| Formula | Symmetry | Case | Method | Electronic DOS in a window of about ±0.4 eV centered on the Fermi energy [states/eV per atom] |
|---|---|---|---|---|
| Hf₃ZrN₂ | P-3m1, no. 164 | O substitutional on N (next to 6 Hf), on 1 of 12 sublattice sites | HSE06 | 0.463 |